DFT results

Compound  Space group  System  Theory  Result
MoAl  Cm, No. 8  lattice fixed to that of VAl  BEEF-vdW  DOS near EF (about ±0.2 eV) 0.686 states/eV per atom
Pb7SnTe8  P4/mmm, No. 123  -  PET-OMat-S (machine-learned potential)  E_f -0.40 eV/atom
Ti2TaN3  I4/mmm  -  PET-OMAD-S (machine-learned potential)  second-order elastic constant C44 97.73 GPa; polycrystalline Poisson's ratio ν (Hill average) 0.283; longitudinal sound velocity vl (polycrystalline) 7.164 km s⁻¹; aggregate shear-wave velocity VS 3.943 km s⁻¹; elastic Debye temperature θD 612.9 K
MgPd5As  P4/mmm, No. 123  -  DFT-HSE06  volume 15.7 A^3/atom